Task: estimate the DFT-PBEsol result for RuCo5Al6 in Cmmm.
Answer: mean atomic volume 11.6 A^3/atom

Q: What does DFT-r2SCAN give for a Sr4S3(10-11) slab in R-3m (film thickness 10.9 Å)?
A: The DOS within ~0.2 eV of EF is 0.300 states/eV per atom.